Calculated properties

cubic Mg3TiNi2 in Fd-3m by r2SCAN → heat of formation -0.2 eV per atom
orthorhombic HfRh5 in Cmmm by r2SCAN → heat of formation -0.5 eV per atom
monoclinic Ba3Ge4P6 in P2_1/m by r2SCAN+rVV10 → heat of formation -0.7 eV per atom
CuCr2O5 in C2/c by r2SCAN+U → heat of formation -1.6 eV per atom
cubic ZrNiRhIn in F-43m by r2SCAN → heat of formation -0.6 eV per atom
monoclinic LiV5Cl12 in C2/m by r2SCAN+U+rVV10 → heat of formation -1.6 eV per atom
triclinic MoRh4Pt4 in P1 by r2SCAN → heat of formation -0.2 eV per atom
monoclinic C8H6F8N4O8 in P2_1/c by r2SCAN+rVV10 → heat of formation -0.8 eV per atom